First-principles data

## La₃PdGa₃Ge₂ (P-62m, #189)
r2SCAN meta-GGA results
N(E) within ~0.2 eV of EF: 0.408 states/eV per atom